Simulation summary

HSE06+D3(BJ) predicts that C₅H₅NO₃ (space group Pnma, #62) (pressure: 1 GPa) has a theoretical energy band gap of 4.98 eV.
HSE06 gives CuSiP₂ (space group I4̄2d, #122) a cell volume per atom of 17.9 A^3/atom.